First-principles data

Formula	Space group	System	Functional	Remark	Result
loss of one H atom from adsorbed CH2OH to the surface, forming CHOH* and H*, on Al-terminated Al3Ti(110)	-	-	RPBE//rev-vdW-DF2	-	barrier height from the adsorbed reactant to the transition state 1.29 eV
Co (0001), bare	-	reaction Ru(tmm)(CO)3 → Ru(tmm)(CO)2* + CO* (Ru(tmm)(CO)3 = tricarbonyl(trimethylenemethane)ruthenium) at a full inhibitor layer of ethanol (bound by EtOH → C2H5O* + ½ H2; 5.4 per nm²), less one molecule per cell,, 1.47 nm² surface unit cell	r²SCAN+rVV10	not checked against measurements; from a constrained structure, not a true saddle; the reference layer relaxed to a lower form; the top may be a constrained point on the way into the layer	apparent activation energy relative to the separated reactants 0.59 eV; change in transition-state energy due to the inhibitor (inhibited − uninhibited, most favorable site on each) 3.27 eV
GaAs(110), with one OH on each top Ga and one H on each top As	-	etch step *Ga + *AsH2 + HCl(g) → *Ga-Cl + AsH3(g) (HCl turning AsH2 into AsH3; once the site has reacted with 1 HCl), surface unit cell of 1.35 nm²	HSE06-D3(BJ)//r²SCAN+rVV10	not checked against measurements; other bonds change too; the surface is metastable, as it has a lower form	ΔE_ads before reaction (negative if bound) -0.54 eV; best-site net reaction energy including product desorption, relative to the separated reactants -0.16 eV
reaction H2* → 2 H* on Al-terminated θ-CuAl2(001) precovered with 9.6 Cl per nm²	-	1.46 nm² surface supercell	r²SCAN+rVV10//rev-vdW-DF2	not checked against measurements; the surface itself rearranges; the layer has a lower arrangement that the search missed; may include a further rebuilding of the surface	ΔE of reaction with adsorbates at infinite separation -0.41 eV
the aqueous cleavage of the Si-Si bond of SiH(OH)2-SiH3 (a cluster model of silicon) by F⁻	-	3 further explicit waters, etchant at 1 mol/L, associative path	ωB97M-V/SMD//B3LYP-D4	this method missed its lab check	Gibbs free energy of the reactant complex relative to the separated reactants at 25 °C 14.9 kJ/mol; ΔG_TS1 relative to the sum of the isolated reactants (Si–F bond making, T = 25 °C) 33.7 kJ/mol; ΔG of the adduct intermediate with respect to the separate reactants at 25 °C 27.9 kJ/mol; Gibbs free energy of TS2 (Si–Si cleavage and H transfer) relative to the separated reactants at 25 °C 41.2 kJ/mol; ΔG of the product complex vs. separated reactants (25 °C) -90.5 kJ/mol
α-aluminium oxide	-	C_O defect, charge -1, spin 1/2, about C2 symmetry, nucleus: Al with 1 C at 1.88 Å and 5 O at 1.88 to 2.06 Å, 1.88 Å from the atom with the most spin, mean of 2 alike	HSE06 hybrid DFT	-	²⁷Al C_Q -15.8 MHz; asymmetry parameter η 0.18; net spin within the atom's Voronoi cell 0.018 electrons; s-orbital spin population in the atom's PAW sphere -0.001 electrons; integrated p spin density inside the atomic PAW sphere 0.002 electrons; d-orbital spin population in the atom's PAW sphere 0.005 electrons
4H-SiC	P63mc	Ge on Si's site next to O on C's site, 4H polytype, charge 0, on the Si site with 4 C at 1.89 to 1.90 Å and the C site with 4 Si at 1.89 Å, atom: Ge with 3 C at 1.96 to 2.07 Å and 1 O at 2.45 Å, part of the defect	HSE06 ΔSCF on r²SCAN geometries	such values missed their lab check	Ge 2p XPS chemical shift vs. Ge on the Si site (q = 0) -0.63 eV
InGaZnO4 quenched into the amorphous state at 3 K ps⁻¹	-	O atom (bonded to 2 In, 1 Ga and 1 Zn at 1.87 to 2.29 Å), defect-free, melt-quenched sample 8	LAK on r²SCAN geometries	such values missed their lab check; a learned potential made the glass	¹⁷O quadrupolar coupling constant C_Q -1.96 MHz